Computed values

formula, space group, method, calculated band-gap energy [eV]
LiAc2AgO4, P4/mmm, HSE, 2.06
orthorhombic ZnInSbTe, Pmn2_1, HSE, 1.04
orthorhombic cadmium niobate (Cd2Nb2O7), Ima2, HSE, 3.56
hexagonal CoRuP2, P6_3/mmc, r²SCAN, 0.00